Calculated properties

Q: What does r²SCAN give for Au2GePd3 (Cmmm, no. 65)?
A: The Im ε_inter at ħω = 0.5 eV is 69, the Im ε_inter at ħω = 0.75 eV is 43, the Im ε_inter at ħω = 1 eV is 38, the Im ε_inter at ħω = 1.25 eV is 25, the Im ε_inter at ħω = 1.5 eV is 19 and the Im ε_inter at ħω = 2 eV is 15.

Q: What does r²SCAN give for HfMgSc2 (R3m, no. 160)?
A: The volume is 23.8 Å3/atom.

Q: What does r²SCAN+rVV10 shifted to the HSE06 gap give for β-cadmium indium selenide (I-4, no. 82)?
A: The n∞ is 2.58, the high-frequency relative permittivity is 6.67, the refractive index at a wavelength of 589 nm is 2.91, the long-wavelength Δn is 0.015, the double refraction for 589 nm light is 0.019 and the direct absorption onset at α = 1 μm⁻¹ is 1.89 eV.

Task: estimate the HSE result for CoSnTcTi (F-43m, no. 216).
Answer: computed minimum direct energy gap 0.79 eV

Q: What does r²SCAN give for AlLa3Zn (Cmcm, no. 63)?
A: The mean Bader effective charge QB of La is 0.81 e, the mean Bader effective charge QB of Zn is -1.04 e and the mean Bader effective charge QB of Al is -1.38 e.

Task: estimate the r²SCAN result for barium hexafluorozirconate (R-3, no. 148).
Answer: valence-band hole effective mass within the ab plane 8.4 m₀ and c-axis hole mass mh,c 24 m₀

Task: estimate the r²SCAN+rVV10 result for Br5SbTl2 (C2, no. 5).
Answer: occupation n_4p per Br atom 5.3 and normalized first moment of the occupied Br 4p projected density of states about the VBM -2.00 eV

Q: What does r²SCAN give for bismuth oxide (Pbcn, no. 60)?
A: The electron effective mass along a is 0.40 m₀, the effective electron mass in the c direction is 0.53 m₀ and the electron effective mass along the b axis is 1.0 m₀.

Q: What does r²SCAN+rVV10 give for zinc hexafluoroarsenate (P-1, no. 2)?
A: The rate of change of the band gap with pressure is 34.7 meV/GPa, the computed volume deformation potential of the band gap aV is -0.95 eV, the computed rate of change of the minimum vertical gap with the natural logarithm of volume is -1.50 eV and the hydrostatic bulk modulus is 27.3 GPa.

Task: estimate the r²SCAN+rVV10 result for CsRbSb2Zn2 (P-3m1, no. 164).
Answer: mean Bader effective charge QB of Cs 0.72 e, mean Bader effective charge QB of Rb 0.75 e, mean Bader effective charge QB of Zn 0.18 e and mean Bader effective charge QB of Sb -0.91 e

Q: What does r²SCAN shifted to the HSE06 gap give for Ba2LaAg5S6 (C2/m)?
A: The n∞ is 2.50, the high-frequency relative permittivity is 6.23, the refractive index at a wavelength of 589 nm is 2.69, the long-wavelength Δn is 0.072, the double refraction for 589 nm light is 0.071 and the direct absorption onset at α = 1 μm⁻¹ is 2.47 eV.

Q: What does r²SCAN give for ClF2Na (P6_3/mmc, no. 194)?
A: The computed band gap is 2.79 eV.